When an O atom (in C2H6AlO3; bonded to O and C; accepting an H bond from O) of the adsorbed product of the step O-AlMe2* + O3 → O-AlMe(CH2-OOOH)* (earlier: AlMe3 monomer binds at O-H and loses Me as CH4) on (101) surface of α-cristobalite SiO₂ with a single-silanol density of 4.9 nm⁻² (adsorbed at a surface density of 0.61 × 10¹⁴ per cm²) is calculated with r2SCAN ΔSCF on r2SCAN+rVV10 geometries (remark: its lab check passed, but had no case like this; the product may have lower forms), the core-level O 1s binding energy (from the vacuum level of the adsorbate-free surface, calibrated to one measured line) is 539.16 eV, the core-level O 1s binding-energy shift (relative to the substrate's own line) is 1.18 eV, the initial-state part of the O 1s shift (relative to the substrate's own line) is 1.59 eV and the final-state (screening) part of the O 1s shift (relative to the substrate's own line) is -0.41 eV.